Calculated properties

We ran DFT-LDA on Cu₄Ge₂Se₃S₃ (Pmm2, no. 25) (56% unlike-species pairs, Pmm2 ordering) (remark: doubtful: it includes the strain energy of another functional's geometry) and found that its energy of formation is -0.3 eV per atom.

We ran CAM-B3LYP on KNa₃I₄ (Cmmm, no. 65) and found that its computed band gap is 7.4 eV.

When Pt₂Ti₃Si₄ (P3m1, no. 156) is calculated with r2SCAN+rVV10, the density of states within about 0.2 eV of the Fermi level is 0.813 states/eV per atom.

We ran WC on A15 V3Ge (Pm-3n) (+3.38% shear strain between [001] and [110]) and found that its density of states within about 0.2 eV of the Fermi level is 1.510 states/eV per atom.

We ran DFT-LDA on MnPd₂Al₄ (R3̄m, no. 166) (fixed MnNi₂Al₄ cell) and found that its net moment is 0.2 μB per atom.

When Ba₃GeBr₂ (Immm, no. 71) is calculated with HSE06 hybrid DFT, the computed band gap is 0.3 eV.

We ran CHGNet 0.3.0 (machine-learned potential) on TiRuSi (Pnma, no. 62) ((001) biaxial strain, ε∥ = -4.5%, ε⊥ = 0) and found that its energy relative to the unstrained cell is 64.75 meV/atom and its mean in-plane stress, positive in tension is -18.06 GPa.

We ran PBE0 on As₄GeS₈ (F4̄3m, no. 216) (pressure: 1.5 GPa) and found that its computed smallest direct gap is 2.838 eV and its median energy of the optical transitions is 5.152 eV.

When NbMo3SSe7 (Pm) is calculated with GFN1-xTB (tight binding) (remark: doubtful: it relaxed to a cell whose proportions differ from the given one's by over 8%), the density of states within about 0.4 eV of the Fermi level is 0.369 states/eV per atom.

When rhombohedral Lu₆MoO₁₂ (R3̄, no. 148) is calculated with PBEsol0, the computed band gap is 4.3 eV.

When Li₃LaAs₂ (P3̄m1, no. 164) is calculated with HSE06 hybrid DFT, the energy of formation is -1.2 eV per atom.

We ran optB88-vdW on SrPbTe₂ (P4/mmm, no. 123) and found that its shear modulus (Hill average) is 21.93 GPa, its Young's modulus (Hill average) is 55.48 GPa, its elastic constant C11 is 67.16 GPa, its elastic constant C12 is 38.09 GPa and its elastic constant C13 is 10.46 GPa.